Ga3Al5As4Bi4 in R3m | PBEsol | volume per atom 27 Å^3/atom